First-principles data

r²SCAN+rVV10 predicts that Hf3Te4S2 (#156) has an occupied S 3p band centre relative to EF of -4.33 eV.
r²SCAN+rVV10 predicts that BaInGe2Se6 (#15) has an occupied Ge 4s band centre relative to EF of -10.03 eV, a Ge 4p PDOS per atom integrated over occupied states of 2.2, a Se 4p PDOS per atom integrated over occupied states of 4.6 and an occupied Se 4p band centre relative to EF of -3.40 eV.
r²SCAN predicts that the scandium titanium arsenide Sc4TiAs5 (#87) has an occupied As 4p band centre relative to EF of -3.15 eV.
r²SCAN+rVV10 predicts that Ag2GaTeSe4 (P1) has an occupied Te 5s band centre relative to EF of -11.31 eV, a Te 5p PDOS per atom integrated over occupied states of 3.6, an occupied Te 5p band centre relative to EF of -3.57 eV, a Se 4p PDOS per atom integrated over occupied states of 4.5 and an occupied Se 4p band centre relative to EF of -2.87 eV.
r²SCAN+rVV10 predicts that the barium indium telluride BaInTe2 (#14) has an occupied Te 5s band centre relative to EF of -11.08 eV, a Te 5p PDOS per atom integrated over occupied states of 4.8 and an occupied Te 5p band centre relative to EF of -2.53 eV.
r²SCAN predicts that the calcium lanthanum nickel arsenide CaLaNi2As2 (#164) has an occupied As 4s band centre relative to EF of -11.10 eV, an As 4p PDOS per atom integrated over occupied states of 4.2 and an occupied As 4p band centre relative to EF of -3.20 eV.
r²SCAN predicts that ZrMo3B2C2 (Amm2) has an occupied C 2p band centre relative to EF of -4.31 eV.
r²SCAN+rVV10 gives the yttrium nickel telluride YNiTe2 (#10) an occupied Te 5p band centre relative to EF of -3.24 eV.
r²SCAN+rVV10 gives the silver gallium selenide AgGa2Se4 (#82) an occupied Se 4p band centre relative to EF of -2.35 eV.
r²SCAN+rVV10 predicts that Sr2GaBiSb (Pmmn) has an occupied Bi 6p band centre relative to EF of -2.40 eV, a Sb 5s PDOS per atom integrated over occupied states of 1.7, an occupied Sb 5s band centre relative to EF of -9.31 eV, a Sb 5p PDOS per atom integrated over occupied states of 4.5 and an occupied Sb 5p band centre relative to EF of -2.22 eV.
r²SCAN gives Y4BSe2S (I-4m2) an occupied S 3p band centre relative to EF of -5.14 eV.
r²SCAN+rVV10 gives the mercury indium telluride HgIn4Te3 (#13) an occupied Te 5s band centre relative to EF of -11.52 eV, a Te 5p PDOS per atom integrated over occupied states of 4.2 and an occupied Te 5p band centre relative to EF of -3.18 eV.
r²SCAN+rVV10 predicts that the gold indium zirconium telluride AuInZrTe3 (#63) has an occupied Zr 4d band centre relative to EF of -3.05 eV, a Te 5s PDOS per atom integrated over occupied states of 1.8, an occupied Te 5s band centre relative to EF of -11.83 eV, a Te 5p PDOS per atom integrated over occupied states of 4.4 and an occupied Te 5p band centre relative to EF of -3.37 eV.
r²SCAN predicts that HfTiAs2 (P-6m2) has an occupied As 4p band centre relative to EF of -3.97 eV.
r²SCAN gives the lead telluride Pb8Te (#139) an occupied Te 5p band centre relative to EF of -2.67 eV.
r²SCAN predicts that HfZr3As2P2 (#156) has an occupied As 4p band centre relative to EF of -3.36 eV, a P 3p PDOS per atom integrated over occupied states of 3.7 and an occupied P 3p band centre relative to EF of -4.30 eV.
r²SCAN+rVV10 gives Sn6PTe3S2 (#12) an occupied Te 5s band centre relative to EF of -11.45 eV, a Te 5p PDOS per atom integrated over occupied states of 4.3, an occupied Te 5p band centre relative to EF of -2.99 eV, a S 3p PDOS per atom integrated over occupied states of 4.6 and an occupied S 3p band centre relative to EF of -3.53 eV.
r²SCAN+rVV10 gives the cesium protactinium selenide CsPaSe2 (#11) an occupied Se 4p band centre relative to EF of -3.78 eV.
r²SCAN predicts that Y6C2Te3S (#12) has an occupied Te 5p band centre relative to EF of -3.73 eV, a S 3p PDOS per atom integrated over occupied states of 4.7 and an occupied S 3p band centre relative to EF of -5.28 eV.
r²SCAN gives the hafnium titanium tin carbide Hf3TiSn2C2 (#156) an occupied Sn 5p band centre relative to EF of -3.43 eV, a C 2p PDOS per atom integrated over occupied states of 3.3 and an occupied C 2p band centre relative to EF of -3.88 eV.
r²SCAN+rVV10 predicts that Ag2SbTeSe2 (#36) has an occupied Te 5s band centre relative to EF of -11.22 eV, a Te 5p PDOS per atom integrated over occupied states of 4.4, an occupied Te 5p band centre relative to EF of -2.58 eV, a Se 4p PDOS per atom integrated over occupied states of 4.7 and an occupied Se 4p band centre relative to EF of -2.98 eV.
r²SCAN predicts that Sc4C2BiP (P-6m2) has an occupied Bi 6p band centre relative to EF of -2.90 eV, a P 3p PDOS per atom integrated over occupied states of 4.0 and an occupied P 3p band centre relative to EF of -2.36 eV.
r²SCAN+rVV10 predicts that K3Pu3SbSe8 (#166) has an occupied Sb 5s band centre relative to EF of -7.95 eV, a Sb 5p PDOS per atom integrated over occupied states of 2.3, a Se 4p PDOS per atom integrated over occupied states of 4.6 and an occupied Se 4p band centre relative to EF of -2.42 eV.
r²SCAN gives the manganese gallium selenide MnGaSe3 (#62) an occupied Se 4p band centre relative to EF of -2.96 eV.